DFT results

r2SCAN predicts that orthorhombic SrY5Zn6 in Cmmm, no. 65 has a 4d orbital population per Y atom (occupied states) of 2.5, a centroid of the occupied Y 4d PDOS (EF = 0) of -1.70 eV, a 3d orbital population per Zn atom (occupied states) of 9.9 and a centroid of the occupied Zn 3d PDOS (EF = 0) of -7.20 eV.
r2SCAN predicts that orthorhombic CrPt6Cu5 in Immm, no. 71 has a 3d orbital population per Cr atom (occupied states) of 4.9, a centroid of the occupied Cr 3d PDOS (EF = 0) of -2.33 eV, a 5d orbital population per Pt atom (occupied states) of 9.1, a centroid of the occupied Pt 5d PDOS (EF = 0) of -3.28 eV, a 3d orbital population per Cu atom (occupied states) of 9.7 and a centroid of the occupied Cu 3d PDOS (EF = 0) of -2.43 eV.
r2SCAN predicts that orthorhombic LaRhZn2 in Pmmn, no. 59 has a 5d orbital population per La atom (occupied states) of 2.5, a centroid of the occupied La 5d PDOS (EF = 0) of -2.21 eV, a 4f orbital population per La atom (occupied states) of 0.2, a centroid of the occupied La 4f PDOS (EF = 0) of -1.73 eV, a 4d orbital population per Rh atom (occupied states) of 8.6 and a centroid of the occupied Rh 4d PDOS (EF = 0) of -2.49 eV.
r2SCAN+rVV10 gives monoclinic CsCdSnCl5 in C2/c, no. 15 a 5p orbital population per Sn atom (occupied states) of 1.3, a 3p orbital population per Cl atom (occupied states) of 5.6 and an occupied Cl 3p band center relative to the valence band maximum of -2.81 eV.
r2SCAN predicts that cubic ScNiIrAl in F-43m, no. 216 has a 3d orbital population per Sc atom (occupied states) of 2.0, a centroid of the occupied Sc 3d PDOS (EF = 0) of -2.97 eV, a 3d orbital population per Ni atom (occupied states) of 8.9, a centroid of the occupied Ni 3d PDOS (EF = 0) of -2.13 eV, a 5d orbital population per Ir atom (occupied states) of 8.1 and a centroid of the occupied Ir 5d PDOS (EF = 0) of -3.23 eV.
r2SCAN gives tetragonal ScHfTi2As2 in I4mm, no. 107 a 3d orbital population per Sc atom (occupied states) of 2.0, a centroid of the occupied Sc 3d PDOS (EF = 0) of -2.02 eV, a 5d orbital population per Hf atom (occupied states) of 3.3, a centroid of the occupied Hf 5d PDOS (EF = 0) of -2.38 eV, a 3d orbital population per Ti atom (occupied states) of 3.0 and a centroid of the occupied Ti 3d PDOS (EF = 0) of -1.66 eV.
r2SCAN predicts that tetragonal Ba2Mg3GaGe4 in P-4m2, no. 115 has a 4s orbital population per Ge atom (occupied states) of 1.7, a centroid of the occupied Ge 4s PDOS (EF = 0) of -8.25 eV, a 4p orbital population per Ge atom (occupied states) of 3.8 and a centroid of the occupied Ge 4p PDOS (EF = 0) of -2.20 eV.
r2SCAN+rVV10 gives monoclinic La6PtCl11 in C2/m, no. 12 a 3p orbital population per Cl atom (occupied states) of 5.4 and an occupied Cl 3p band center relative to the valence band maximum of -5.95 eV.
r2SCAN gives rhombohedral La4ZnAl2 in R-3m, no. 166 a 3p orbital population per Al atom (occupied states) of 2.2 and a centroid of the occupied Al 3p PDOS (EF = 0) of -1.16 eV.
r2SCAN gives LiBi(CO3)2 in R-3 a 6s orbital population per Bi atom (occupied states) of 1.9, an occupied Bi 6s band center relative to the valence band maximum of -8.50 eV, a 6p orbital population per Bi atom (occupied states) of 1.2, an occupied Bi 6p band center relative to the valence band maximum of -4.68 eV, a 2p orbital population per C atom (occupied states) of 1.4 and an occupied C 2p band center relative to the valence band maximum of -6.24 eV.
r2SCAN gives tetragonal Sr2Rh3PtSb4 in P-4m2, no. 115 a 5p orbital population per Sb atom (occupied states) of 3.6 and a centroid of the occupied Sb 5p PDOS (EF = 0) of -3.71 eV.
r2SCAN predicts that orthorhombic CaCu6Zn6 in Immm, no. 71 has a 3d orbital population per Cu atom (occupied states) of 9.8, a centroid of the occupied Cu 3d PDOS (EF = 0) of -3.29 eV, a 3d orbital population per Zn atom (occupied states) of 10 and a centroid of the occupied Zn 3d PDOS (EF = 0) of -7.60 eV.